Simulation summary

r²SCAN+rVV10 with PBEsol's Born charges and ε∞ run on perovskite BaTiO3:La,Al (4 La_Ba + 4 Al_Ti per 8 f.u.), single SQS cell, no applied stress, space group Cc, pseudocubic a ≤ b ≤ c, one domain, 0 K, clamped lattice (remark: this method missed its lab check) finished: smallest eigenvalue of the static dielectric tensor = 52.0, middle principal value of the diagonalised static permittivity tensor = 54.7, static dielectric constant εs (largest principal component) = 81.4
PBEsol run on perovskite BaZrO3 with 1 In for Zr and 1 Ta for Zr in 8 formula units, lowest arrangement found, stress-free, space group P-1, pseudocubic axes a ≤ b ≤ c, single domain at 0 K and fixed strain (remark: the same calculation in r2SCAN+rVV10 missed its lab check; its symmetry isn't settled) finished: smallest eigenvalue of the static dielectric tensor = 49.8, middle principal value of the diagonalised static permittivity tensor = 57.7, static dielectric constant εs (largest principal component) = 63.9
PBEsol run on (Al, Nb) co-doped Ruddlesden-Popper Sr5Ti4O13 (1 Al and 1 Nb on Ti sites per 2 formula units), lowest-energy configuration found, zero stress, SG C2, ideal RP axes a ≤ b, single-domain, 0 K, strain held fixed (remark: the same calculation in r2SCAN+rVV10 missed its lab check) finished: smallest eigenvalue of the static dielectric tensor = 34.2, middle principal value of the diagonalised static permittivity tensor = 225, static dielectric constant εs (largest principal component) = 245
LDA run on rutile TiO2 with 4 Sb for Ti and 1 Ti vacancy in 12 formula units, lowest arrangement found, stress-free, space group Pmm2, the ideal rutile cell's axes a ≤ b, single domain at 0 K and fixed strain (remark: the same calculation in r2SCAN+rVV10 missed its lab check; the rutile cell can't hold a distortion that may lower it; functionals disagree over twofold along one direction; the cell is polar, so this may be a frozen ferroelectric's response; undoped rutile TiO2 comes out much too soft) finished: smallest eigenvalue of the static dielectric tensor = 40.8, middle principal value of the diagonalised static permittivity tensor = 77.7, static dielectric constant εs (largest principal component) = 121
LDA run on perovskite CaTiO3 with 1 Sr for Ca and 1 Hf for Ti in 8 formula units, one quasi-random cell, stress-free, space group P1, pseudocubic axes a ≤ b ≤ c, single domain at 0 K and fixed strain (remark: the same calculation in r2SCAN+rVV10 missed its lab check; the perovskite cell's tilts and polarity may come from its cation order; the cell is polar, so this may be a frozen ferroelectric's response; r2SCAN+rVV10 overestimates undoped CaTiO3's permittivity) finished: smallest eigenvalue of the static dielectric tensor = 113, middle principal value of the diagonalised static permittivity tensor = 222, static dielectric constant εs (largest principal component) = 265
LDA run on rutile-type TiO2 with 1 substitutional Dy on the Ti sublattice and 1 interstitial H per 16-formula-unit cell, lowest-energy configuration found, relaxed to zero stress, space group P1, ideal rutile axes with a ≤ b, single domain at 0 K and constant strain (remark: the same calculation in r2SCAN+rVV10 missed its lab check; the rutile cell can't hold a distortion that may lower it; the cell is polar, so this may be a frozen ferroelectric's response; undoped rutile TiO2 comes out much too soft) finished: smallest eigenvalue of the static dielectric tensor = 122, middle principal value of the diagonalised static permittivity tensor = 152, static dielectric constant εs (largest principal component) = 238
LDA run on BaTiO3–BaSnO3 perovskite superlattice with (111) orientation, period of 3 + 1 cation planes, relaxed to zero stress, R-3m, pseudocubic frame with a ≤ b ≤ c, mechanically clamped single-domain response at 0 K (remark: the same calculation in r2SCAN+rVV10 missed its lab check; functionals disagree on whether it's polar) finished: smallest eigenvalue of the static dielectric tensor = 80.7, middle principal value of the diagonalised static permittivity tensor = 920, static dielectric constant εs (largest principal component) = 920
PBEsol run on O-deficient perovskite BaTiO3 with 1 O-site vacancy and 2 O-site N per 8 f.u., lowest-energy config. found, stress = 0, SG P1, pseudocubic a ≤ b ≤ c, single domain, 0 K, const. strain (remark: the same calculation in r2SCAN+rVV10 missed its lab check; functionals disagree over twofold along one direction; the cell is polar, so this may be a frozen ferroelectric's response) finished: smallest eigenvalue of the static dielectric tensor = 32.4, middle principal value of the diagonalised static permittivity tensor = 49.5, static dielectric constant εs (largest principal component) = 271
r²SCAN+rVV10 with PBEsol's Born charges and ε∞ run on periodic (101) heterostructure of rutile-structured TiO2 and GeO2, layers alternately 3 and 1 cation planes thick, stress-free, space group P21/c, axes in the ideal rutile setting, mechanically clamped single-domain response at 0 K (remark: this method missed its lab check; undoped rutile TiO2 comes out much too soft) finished: smallest eigenvalue of the static dielectric tensor = 52.1, middle principal value of the diagonalised static permittivity tensor = 84.2, static dielectric constant εs (largest principal component) = 112
r²SCAN+rVV10 with PBEsol's Born charges and ε∞ run on perovskite GdScO3, (110) film at 0% biaxial strain, space group P-1, pseudocubic axes a ≤ b, single domain at 0 K and fixed strain (remark: not checked against measurements) finished: smallest eigenvalue of the static dielectric tensor = 21.2, middle principal value of the diagonalised static permittivity tensor = 25.7, static dielectric constant εs (largest principal component) = 29.2
r²SCAN+rVV10 with PBEsol's Born charges and ε∞ run on perovskite CaTiO3 with 1 Mg and 2 Nb both substituting for Ti per 8 formula units, lowest-energy config. found, stress = 0, SG P1, pseudocubic a ≤ b ≤ c, single domain, 0 K, const. strain (remark: this method missed its lab check; the cell is polar, so this may be a frozen ferroelectric's response; r2SCAN+rVV10 overestimates undoped CaTiO3's permittivity) finished: smallest eigenvalue of the static dielectric tensor = 93.5, middle principal value of the diagonalised static permittivity tensor = 155, static dielectric constant εs (largest principal component) = 214
PBEsol run on SrZrO3–BaZrO3 perovskite superlattice with (111) orientation, 1 and 1 cation planes in turn, stress-free, space group Pmn21, pseudocubic axes a ≤ b ≤ c, single domain at 0 K and fixed strain (remark: not checked against measurements; the cell is polar, so this may be a frozen ferroelectric's response) finished: smallest eigenvalue of the static dielectric tensor = 37.3, middle principal value of the diagonalised static permittivity tensor = 43.1, static dielectric constant εs (largest principal component) = 47.6
PBEsol run on perovskite SrZrO3:Sc,F (1 Sc_Zr + 1 F_O per 8 f.u.), lowest-energy config. found, stress = 0, SG P1, pseudocubic a ≤ b ≤ c, single domain, 0 K, const. strain (remark: the same calculation in r2SCAN+rVV10 missed its lab check; the cell is polar, so this may be a frozen ferroelectric's response) finished: smallest eigenvalue of the static dielectric tensor = 29.7, middle principal value of the diagonalised static permittivity tensor = 33.1, static dielectric constant εs (largest principal component) = 36.0
LDA run on perovskite SrZrO3 with 1 Sc and 1 Ta both substituting for Zr per 8 formula units, lowest-energy ordering found, zero-stress cell, space group P-1, pseudocubic lattice parameters a ≤ b ≤ c, single domain at 0 K under fixed strain (remark: the same calculation in r2SCAN+rVV10 missed its lab check) finished: smallest eigenvalue of the static dielectric tensor = 32.1, middle principal value of the diagonalised static permittivity tensor = 34.4, static dielectric constant εs (largest principal component) = 35.9
PBEsol run on anatase TiO2 with 2 W for Ti and 1 Ti vacancy in 16 formula units, lowest arrangement found, stress-free, space group C2, the ideal anatase cell's axes a ≤ b, single domain at 0 K and fixed strain (remark: the same calculation in r2SCAN+rVV10 missed its lab check) finished: smallest eigenvalue of the static dielectric tensor = 24.4, middle principal value of the diagonalised static permittivity tensor = 61.9, static dielectric constant εs (largest principal component) = 66.2
PBEsol run on rutile TiO2 codoped with 2 Y_Ti and 1 W_Ti per 16 f.u., lowest-energy configuration found, relaxed to zero stress, space group P1, ideal rutile axes with a ≤ b, single domain at 0 K and constant strain (remark: the same calculation in r2SCAN+rVV10 missed its lab check; the rutile cell can't hold a distortion that may lower it; the cell is polar, so this may be a frozen ferroelectric's response; undoped rutile TiO2 comes out much too soft) finished: smallest eigenvalue of the static dielectric tensor = 91.6, middle principal value of the diagonalised static permittivity tensor = 159, static dielectric constant εs (largest principal component) = 183
r²SCAN+rVV10 with PBEsol's Born charges and ε∞ run on perovskite SrHfO3:Na,F (1 Na_Sr + 1 F_O per 8 f.u.), most stable configuration found, fully relaxed, Pm symmetry, pseudocubic a ≤ b ≤ c, clamped single-domain values at 0 K (remark: this method missed its lab check; its force constants are noisier than usual) finished: smallest eigenvalue of the static dielectric tensor = 23.7, middle principal value of the diagonalised static permittivity tensor = 27.3, static dielectric constant εs (largest principal component) = 28.0